DFT results

## Ni substitution for Si at the (113) TB of C54 TiSi2, one solute atom per 0.72 nm², with a the shortest axis and c the longest
r²SCAN results
remark: not checked against measurements
ΔE_seg for the lowest-energy segregation site, bulk TiSi2 substitutional reference (negative = attractive): -2.28 eV

## Ta in place of Ti at the coincidence-lattice heterointerface of C54 TiSi2(001) and Si-terminated 3C-SiC(111), substituting on the most open Ti site, one solute atom per 0.59 nm², matched at 3:7 surface cells, rotated by 10.7°, SiC strained by 1.6% and 1%, with a the shortest axis and c the longest
r²SCAN results
remark: not checked against measurements; an idealized interface, with no sites tried inside the SiC
E_seg relative to a substitutional site in bulk TiSi2 (negative if bound): 0.15 eV

## phosphorus substituted on a Si site at the CSL interface between C54-type TiSi2(001) and bcc Ta(110), substituting for Si 1.1 Å from the interface plane, one solute atom per 1.18 nm², matched at 6:15 surface cells, rotated by 10.7°, Ta strained by 1.6% and 0.2%, with a the shortest axis and c the longest
r²SCAN results
remark: not checked against measurements; an idealized interface, with no sites tried inside the Ta
E_seg relative to a substitutional site in bulk TiSi2 (negative if bound): -0.18 eV